PBE+D3(BJ) run on WSTe (R3m), ultrathin sheet, 1L (remark: doubtful) finished: valence band maximum below the vacuum level = 5.74 eV
LAK run on rock-salt CdS (Fm-3m), (001) surface, 8.1 Å thick layer finished: valence band maximum below the vacuum level = 5.32 eV; vs measured: CdS (phase not stated): ionisation energy 7.26 eV (photothreshold)
DFT-HSE06 run on Al2NP (R3m), (11-20) surface, 6.9 Å thick layer finished: valence band maximum below the vacuum level = 5.75 eV
rev-vdW-DF2 run on PbBr2 (R-3m), sheet, 2 layers finished: valence band maximum below the vacuum level = 7.10 eV
PBE+D3(BJ) run on WS3 (P4/ncc), ultrathin sheet, 1L finished: valence band maximum below the vacuum level = 5.82 eV
DFT (LDA) run on Na2PtH6 (Fm-3m), (110) surface, 5.1 Å film finished: valence band maximum below the vacuum level = 6.22 eV
DFT (LDA) run on BeZnO2 (I-42d), (110) surface, 7.5 Å thick layer finished: valence band maximum below the vacuum level = 6.66 eV
DFT-PBE run on zinc-blende GaP, (110) surface, 13.5 Å thick layer finished: valence band maximum below the vacuum level = 5.29 eV; vs measured: ionisation energy 5.98 eV (single crystal, (110) face, 1x1 surface)
PBE+D3(BJ) run on Bi4S3Te3 (C2/m), ultrathin sheet, number of layers: 2 finished: valence band maximum below the vacuum level = 5.08 eV
rev-vdW-DF2 run on CdI2-type GeI2 (P-3m1), sheet, 1 layer finished: valence band maximum below the vacuum level = 6.01 eV
DFT-PBE run on Mg3P2 (Pn-3m), (111) surface, 3.5 Å thick layer finished: valence band maximum below the vacuum level = 4.22 eV
WC run on α-quartz GeO2 (P3_121), (0001) surface, 5.6 Å thick layer finished: valence band maximum below the vacuum level = 8.12 eV
DFT-r2SCAN run on Ti2SnS3Se3, sheet (remark: doubtful) finished: valence band maximum below the vacuum level = 5.87 eV
HSE06@PBE run on cubic GaN, (110) surface, 9.5 Å thick layer finished: valence band maximum below the vacuum level = 6.66 eV; vs measured: GaN (P63mc): ionisation energy 7.5 eV (p-type; sum of electron affinity and band gap)
DFT-r2SCAN run on SiO2, slab cut parallel to the (110) plane, ca. 12 Å thick, outermost oxygen exchanged for selenium finished: valence band maximum below the vacuum level = 6.87 eV
DFT-PBE run on HfSnS4 (Imma), (110) surface, 5.1 Å film finished: valence band maximum below the vacuum level = 6.04 eV